Calculations on C replacing Si near the SiO$_{2}$/4H-SiC interfaces on both polar faces (model 3) (1.7 Å from the Si-face 4H-SiC (0001) interface (interface 1) into the amorphous SiO$_{2}$, bonded to 4 O) with HISS (remark: one site in one model; shallow levels aren't counted) yield an energetically favored charge state across the whole 4H-SiC bandgap of 0.00 e.